tetragonal Pd3Pb (space group I4/mmm) by r²SCAN -> D_calc 13.00 g/cm3, energy above the lowest-energy combination of other phases 37 meV/atom, E_coh per atom 4.06 eV/atom, total DOS at the Fermi energy 0.34 per eV per atom [experiment: Pd3Pb (zvyagintsevite, Pm-3m): density = 13.32 g/cm³]
Sn3(PO4)F3 (space group R3) by r²SCAN -> D_calc 4.41 g/cm3, energy above the lowest-energy combination of other phases -9 meV/atom, E_coh per atom 4.64 eV/atom
BiSeCl (space group Pnma) by r2SCAN+rVV10 -> D_calc 6.30 g/cm3, energy above the lowest-energy combination of other phases 30 meV/atom, E_coh per atom 2.98 eV/atom
Bi2BrCl5 (space group C2/m) by r2SCAN+D4 -> D_calc 4.50 g/cm3
hexagonal LuAuO2 (space group P6_3/mmc) by r²SCAN -> D_calc 10.74 g/cm3, energy above the lowest-energy combination of other phases 57 meV/atom, E_coh per atom 5.78 eV/atom
orthorhombic AlVO4 (space group Cmm2) by r2SCAN+rVV10 -> D_calc 4.21 g/cm3, energy above the lowest-energy combination of other phases 27 meV/atom, E_coh per atom 6.21 eV/atom
monoclinic Na2S2O3 (space group Cm) by r2SCAN+rVV10 -> D_calc 2.05 g/cm3, energy above the lowest-energy combination of other phases 83 meV/atom, E_coh per atom 4.00 eV/atom [experiment: Na2S2O3 (P21/c): density = 2.345 g/cm³]
orthorhombic K2NiS2 (space group Cmc2_1) by r2SCAN+rVV10 -> D_calc 2.93 g/cm3, energy above the lowest-energy combination of other phases 26 meV/atom, E_coh per atom 3.60 eV/atom
AgF (space group Cmcm) by r²SCAN -> D_calc 7.50 g/cm3, E_coh per atom 3.02 eV/atom [experiment: AgF (Fm-3m): density = 7.076 g/cm³ (293 K), cohesive energy = 571 kJ/mol (heats of formation)]
orthorhombic Hf3TcNi2Sb3 (space group Imm2) by r²SCAN -> D_calc 10.53 g/cm3, energy above the lowest-energy combination of other phases -22 meV/atom, E_coh per atom 5.33 eV/atom
rhombohedral TlLaCd3Se5 (space group R3m) by r2SCAN+rVV10 -> D_calc 6.00 g/cm3, energy above the lowest-energy combination of other phases 18 meV/atom, E_coh per atom 3.48 eV/atom
trigonal CaCd2As2 (space group P-3m1) by r2SCAN+rVV10 -> D_calc 5.78 g/cm3, energy above the lowest-energy combination of other phases -87 meV/atom, E_coh per atom 2.94 eV/atom [experiment: density = 5.74 g/cm³ (CaAl2Si2 type, X-ray density, X-ray diffraction)]
cubic ZrP (space group Fm-3m) by r²SCAN -> D_calc 5.48 g/cm3, energy above the lowest-energy combination of other phases 47 meV/atom, total DOS at the Fermi energy 0.46 per eV per atom [experiment: density = 5.43 g/cm³ (α, X-ray)]
triclinic TaNb3O10 (space group P1) by r²SCAN -> D_calc 6.10 g/cm3, energy above the lowest-energy combination of other phases 1 meV/atom, E_coh per atom 6.91 eV/atom
tetragonal Ca3BC2 (space group P4/mmm) by r²SCAN -> D_calc 2.34 g/cm3, E_coh per atom 4.73 eV/atom, total DOS at the Fermi energy 0.239 per eV per atom
L12 LiAu3 by r²SCAN -> D_calc 15.23 g/cm3, energy above the lowest-energy combination of other phases -24 meV/atom, E_coh per atom 3.30 eV/atom, total DOS at the Fermi energy 0.28 per eV per atom
tetragonal PtS (space group P4_2/mmc) by r2SCAN+D4 -> D_calc 10.20 g/cm3, energy above the lowest-energy combination of other phases -119 meV/atom [experiment: density = 10.254 g/cm³ (cooperite, 298 K, X-ray diffraction)]
cubic LaSb3 (space group Pm-3m) by PBE -> D_calc 7.37 g/cm3, energy above the lowest-energy combination of other phases 58 meV/atom, E_coh per atom 3.68 eV/atom, total DOS at the Fermi energy 0.62 per eV per atom
chalcopyrite CuGaS2 (space group I-42d) by r2SCAN+rVV10 -> D_calc 4.46 g/cm3, energy above the lowest-energy combination of other phases -67 meV/atom, E_coh per atom 4.04 eV/atom [experiment: density = 4.29 g/cm³ (chalcopyrite)]
MgRhGe (space group Pnma) by r²SCAN -> D_calc 6.81 g/cm3, energy above the lowest-energy combination of other phases -42 meV/atom, E_coh per atom 4.28 eV/atom, total DOS at the Fermi energy 0.38 per eV per atom
CsK2As7P4 (space group P1) by r2SCAN+rVV10 -> D_calc 3.39 g/cm3, energy above the lowest-energy combination of other phases 43 meV/atom, E_coh per atom 3.05 eV/atom
hexagonal NaCaSb (space group P-62m) by r2SCAN+rVV10 -> D_calc 3.59 g/cm3, energy above the lowest-energy combination of other phases -30 meV/atom, E_coh per atom 3.00 eV/atom
WC-type ZrSe (space group P-6m2) by r²SCAN -> D_calc 7.02 g/cm3, energy above the lowest-energy combination of other phases -141 meV/atom, E_coh per atom 5.66 eV/atom, total DOS at the Fermi energy 0.08 per eV per atom
hexagonal Au3Cd (space group P6_3/mmc) by r²SCAN -> D_calc 16.21 g/cm3, energy above the lowest-energy combination of other phases -8 meV/atom, E_coh per atom 2.99 eV/atom, total DOS at the Fermi energy 0.25 per eV per atom